gaseous Al2(NEt2)2H4 in the saturated vapor over solid Al2(NEt2)2H4, molecular crystal, space group P21/c, Z = 2 in the primitive cell by r²SCAN+rVV10//rev-vdW-DF2 (remark: the same calculation in rev-vdW-DF2 missed its lab check on differences between like compounds; melting and decomposition are ignored; a very soft mode may overstate the entropy and pressure) => mole fraction at T(P_vap = 1 Torr) 1
gaseous W4Cl16S4 in the saturated vapor over solid W4Cl16S4, molecular crystal, space group P21/c, Z = 2 in the primitive cell by rev-vdW-DF2 (remark: this method missed its lab check on differences between like compounds; melting and decomposition are ignored; this functional's sublimation energies depend on the pseudopotentials) => mole fraction at T(P_vap = 1 Torr) 4.3e-20
gaseous NbCl5 in the saturated vapor over solid Nb2Cl10, molecular crystal, space group C2/m, Z = 3 in the primitive cell by r²SCAN+rVV10//rev-vdW-DF2 (remark: the same calculation in rev-vdW-DF2 missed its lab check on differences between like compounds; melting and decomposition are ignored) => mole fraction at T(P_vap = 1 Torr) 1
gaseous ZnC5H13NO in the saturated vapor over solid Zn4(dmae)4(Me)4, molecular crystal, space group P42/n, Z = 2 in the primitive cell by r²SCAN+rVV10//rev-vdW-DF2 (remark: the same calculation in rev-vdW-DF2 missed its lab check on differences between like compounds; melting and decomposition are ignored) => mole fraction at T(P_vap = 1 Torr) 0.47
gaseous Cu4(C3H9O3P)4(O2CCF3)4 in the saturated vapor over solid Cu4(C3H9O3P)4(O2CCF3)4 (C3H9O3P has SMILES COP(OC)OC), molecular crystal, space group P-1, 2 formula units per primitive cell, an ordered model of a disordered crystal by PBE0-D4//rev-vdW-DF2 (remark: the same calculation in rev-vdW-DF2 missed its lab check on differences between like compounds; melting and decomposition are ignored; this method overstates metal-organics' vapor pressures, on average over tenfold; a very soft mode may overstate the entropy and pressure) => mole fraction at T(P_vap = 1 Torr) 0.014
gaseous Ga2(C2H7N2)2H4 in the saturated vapor over solid Ga2(C2H7N2)2H4 (C2H7N2 has SMILES CN(C)[NH-]), molecular crystal, space group Cc, 2 formula units per primitive cell by rev-vdW-DF2 (remark: this method missed its lab check on differences between like compounds; melting and decomposition are ignored; this method overstates metal-organics' vapor pressures, on average over tenfold; this functional's sublimation energies depend on the pseudopotentials) => mole fraction at T(P_vap = 1 Torr) 1
gaseous AlCl3 in the saturated vapor over solid AlCl3, layer lattice, sp. gr. C2/m, primitive-cell Z = 2 by rev-vdW-DF2 (remark: this method missed its lab check on differences between like compounds; melting and decomposition are ignored; this functional's sublimation energies depend on the pseudopotentials) => mole fraction at T(P_vap = 1 Torr) 0.0067
gaseous GaC6H16N in the saturated vapor over solid Ga2(NiPr2)2H4, molecular crystal, space group C2/c, 2 formula units per primitive cell, hypothetical packing copied from the Al analogue by r²SCAN+rVV10//rev-vdW-DF2 (remark: the same calculation in rev-vdW-DF2 missed its lab check on differences between like compounds; melting and decomposition are ignored; a very soft mode may overstate the entropy and pressure) => mole fraction at T(P_vap = 1 Torr) 0.025
gaseous Y2(C4H14NSi2)6 in the saturated vapor over solid Y2(C4H14NSi2)6 (C4H14NSi2 has SMILES C[SiH](C)[N-][SiH](C)C), molecular crystal, space group P-1, 2 formula units per primitive cell by r²SCAN+rVV10//rev-vdW-DF2 (remark: the same calculation in rev-vdW-DF2 missed its lab check on differences between like compounds; melting and decomposition are ignored) => mole fraction at T(P_vap = 1 Torr) 7.9e-07
gaseous Ga2(C2H6NO)2(Me)4 in the saturated vapor over solid Ga2(C2H6NO)2(Me)4 (C2H6NO has SMILES CN(C)[O-]), molecular crystal, space group P21/c, 2 formula units per primitive cell by PBE0-D4//rev-vdW-DF2 (remark: the same calculation in rev-vdW-DF2 missed its lab check on differences between like compounds; melting and decomposition are ignored; this method overstates metal-organics' vapor pressures, on average over tenfold) => mole fraction at T(P_vap = 1 Torr) 1
gaseous CuC3F5O2 in the saturated vapor over solid Cu4(C3F5O2)4 (C3F5O2 has SMILES O=C([O-])C(F)(F)C(F)(F)F), molecular crystal, space group P-1, 2 formula units per primitive cell, an ordered model of a disordered crystal by r²SCAN+rVV10//rev-vdW-DF2 (remark: the same calculation in rev-vdW-DF2 missed its lab check on differences between like compounds; melting and decomposition are ignored; the crystal's bond lengths may be wrong, to judge by measurements; a very soft mode may overstate the entropy and pressure) => mole fraction at T(P_vap = 1 Torr) 2.7e-11
gaseous Li8(OtBu)8 in the saturated vapor over solid Li8(OtBu)8, molecular crystal in the I4̄ structure, primitive cell of 1 formula unit by PBE0-D4//rev-vdW-DF2 (remark: the same calculation in rev-vdW-DF2 missed its lab check on differences between like compounds; melting and decomposition are ignored; this method overstates metal-organics' vapor pressures, on average over tenfold; the crystal's structure is less sure, from a coarse mesh) => mole fraction at T(P_vap = 1 Torr) 1
gaseous Zr2F8 in the saturated vapor over solid ZrF4, framework structure, space group P42/m, 8 formula units per primitive cell by r²SCAN-D4//rev-vdW-DF2 (remark: the same calculation in rev-vdW-DF2 missed its lab check on differences between like compounds; melting and decomposition are ignored) => mole fraction at T(P_vap = 1 Torr) 0.00057
gaseous Al2(C2H6NO)2(Et)4 in the saturated vapor over solid Al2(C2H6NO)2(Et)4 (C2H6NO has SMILES NCC[O-]), molecular crystal, space group P21/c, Z = 2 in the primitive cell by PBE0-D4//rev-vdW-DF2 (remark: the same calculation in rev-vdW-DF2 missed its lab check on differences between like compounds; melting and decomposition are ignored; this method overstates metal-organics' vapor pressures, on average over tenfold) => mole fraction at T(P_vap = 1 Torr) 1
gaseous Mo2F8O2 in the saturated vapor over solid MoOF4, chain structure, P21/c, Z = 8 (primitive cell) by PBE0-D4//rev-vdW-DF2 (remark: the same calculation in rev-vdW-DF2 missed its lab check on differences between like compounds; melting and decomposition are ignored) => mole fraction at T(P_vap = 1 Torr) 0.0011
gaseous ZrC14H28O5 in the saturated vapor over solid Zr2(acac)2(OiPr)6, molecular crystal in the P1̄ structure, primitive cell of 1 formula unit by PBE0-D4//rev-vdW-DF2 (remark: the same calculation in rev-vdW-DF2 missed its lab check on differences between like compounds; melting and decomposition are ignored; this method overstates metal-organics' vapor pressures, on average over tenfold; the volume may be wrong, to judge by measurements) => mole fraction at T(P_vap = 1 Torr) 0.00033